[DFT (r2SCAN)] AlLuSi (space group I4_1md), on the lattice of YAlSi: mean nearest-neighbor separation = 2.628 angstrom, mean bond length between the Lu site and its 12 nearest neighbours = 3.150 angstrom
[r2SCAN+rVV10] BeCd2S2Te (space group I-4m2): calculated direct gap Eg,dir = 1.295 eV